Computed values

| Compound | System | Method | Remark | Change in adsorption energy from the clean surface (positive if weaker) [eV] |
|---|---|---|---|---|
| adsorbed SiH3SiH2SiH2 on Si-terminated NiSi2(111) carrying 8.7 pre-adsorbed Cl per nm² | 1.15 nm² surface supercell | rev-vdW-DF2 | this method missed its lab check on clean surfaces; the surface itself rearranges; the layer rearranges into a higher form than its reference, and a lower one may exist; an adsorbed state may be short-lived | 1.39 |
| chd adsorbed on Ru(0001) precovered with 1.9 (Cp) per nm² | 1.59 nm² cell, chd: 1,3-cyclohexadiene | rev-vdW-DF2 | this method missed its lab check on clean surfaces; the clean surface's cell may differ in width | 0.42 |
| SiH2I2 adsorbed on Si-terminated CoSi2(111) precovered with 5.4 Co per nm² | 1.12 nm² cell | optB88-vdW//rev-vdW-DF2 | the same calculation in rev-vdW-DF2 missed its lab check on clean surfaces; an adsorbed state may be short-lived; it may split as it lands; it binds differently on the clean surface | -2.16 |
| HI adsorbed on Si-terminated MnP-structured RhSi(011) (b < a < c) precovered with 8.8 I nm⁻² | 1.58 nm² surface supercell | optB88-vdW//rev-vdW-DF2 | the same calculation in rev-vdW-DF2 missed its lab check on clean surfaces; an adsorbed state may be short-lived; it binds differently on the clean surface | 0.11 |
| Ti(N(CH3)2)2Cl2 adsorbed on Si-terminated C54-TiSi2(111) precovered with 3.7 N(CH3)2 per nm² | 1.36 nm² surface supercell | rev-vdW-DF2 | this method missed its lab check on clean surfaces; it binds differently on the clean surface | 1.26 |
| Si2H6 adsorbed on Si-terminated IrSi(011) (axes b < a < c) precovered with 4.4 PF3 per nm² | 1.57 nm² cell | RPBE//rev-vdW-DF2 | the same calculation in rev-vdW-DF2 missed its lab check on clean surfaces; an adsorbed state may be short-lived; it may split as it lands; it binds differently on the clean surface | -0.13 |
| Si2H6 adsorbed on Si-terminated tetragonal WSi2(112) precovered with 12.9 O per nm² | 1.24 nm² cell | optB88-vdW//rev-vdW-DF2 | the same calculation in rev-vdW-DF2 missed its lab check on clean surfaces; the surface itself rearranges; may include a further rebuilding of the surface; it binds differently on the clean surface | -0.28 |
| ScCp3 adsorbed on Al/Sc-terminated Al3Sc(111) precovered with 6.9 CH3 per nm² | 2.03 nm² surface supercell | rev-vdW-DF2 | this method missed its lab check on clean surfaces; it binds differently on the clean surface | 0.87 |
| adsorbed SiHCl3 on Si-terminated TaSi2(10-12) carrying 7.9 pre-adsorbed Cl per nm² | 1.53 nm² surface supercell | optB88-vdW//rev-vdW-DF2 | the same calculation in rev-vdW-DF2 missed its lab check on clean surfaces; the surface itself rearranges; the layer rearranges into a lower form than its reference; an adsorbed state may be short-lived; may include a further rebuilding of the surface; the clean surface was searched harder than the layer | 0.10 |
| RhH(CO)4 adsorbed on the Rh(111) surface precovered with 7.9 × 10^14 CO/cm² | 1.01 nm² surface supercell | RPBE//rev-vdW-DF2 | the same calculation in rev-vdW-DF2 missed its lab check on clean surfaces; a bond is so stretched that an adsorbate may be little more than its pieces; a ligand is bound by another atom than usual; a pose with a barely broken bond is lower; an adsorbed state may be short-lived; it may split as it lands | 2.07 |
| CH3CH(CH3)OH on MeCp-covered Ir(111) (MeCp coverage 1.9 nm⁻²) | 1.61 nm² surface supercell | optB88-vdW//rev-vdW-DF2 | the same calculation in rev-vdW-DF2 missed its lab check on clean surfaces; the clean surface's cell may differ in width; it binds differently on the clean surface | 0.15 |
| Cu adsorbed as a single atom on θ-CuAl2(001), Al-terminated, precovered with 19.2 H per square nanometre | 1.46 nm² surface supercell | RPBE//rev-vdW-DF2 | the same calculation in rev-vdW-DF2 missed its lab check on clean surfaces; the surface itself rearranges | -0.56 |